Calculated properties

r²SCAN on r²SCAN+rVV10 geometries gives a free-standing (100) film of 6 cation layers cut from polar orthorhombic (Pca21) HfO2 (polar axis c, 1×2 cell, bare, doped with 1 La for Hf and 1 F for O per 51 Å² cell, dopants in the outermost cation layer) (remark: not checked against measurements; the doped film is only metastable) a solution energy (taking up hexagonal La2O3 and HF and giving off monoclinic HfO2 and H2O) of -2.641 eV per La and a change on doping in the vacuum-level step (face near the dopants minus far face) of -1.02 eV. DD-PBE0 on HSE06 geometries gives Nb on Zr's site next to interstitial F in monoclinic ZrO2 in P21/c (charge -1, spin 1/2, about C1 symmetry, nucleus: Zr with 7 O at 2.04 to 2.30 Å, 3.8 Å from the atom with the most spin) a net spin on the atom (in its Voronoi cell) of 0.008 electrons.